{"formula": "In4P3Sb", "sg": "Amm2", "xc": "SOGGA", "shear modulus (VRH average) [GPa]": 27.26, "polycrystalline Young's modulus (Hill) [GPa]": 71.05, "Poisson's ratio νH in the Hill approximation": 0.303, "Vickers hardness HV from an empirical formula [GPa]": 4.116, "aggregate compressional wave velocity VP [km s⁻¹]": 4.338, "vt (polycrystal) [km s⁻¹]": 2.305}
{"formula": "AlCaIn5", "sg": "P4/mmm", "xc": "PET-MAD-S 1.6 (machine-learned potential)", "single-crystal elastic constant C44 [GPa]": 2.30, "Poisson's ratio νH in the Hill approximation": 0.442, "aggregate compressional wave velocity VP [km s⁻¹]": 2.771, "vt (polycrystal) [km s⁻¹]": 0.895, "Debye temperature derived from elastic moduli [K]": 103.1}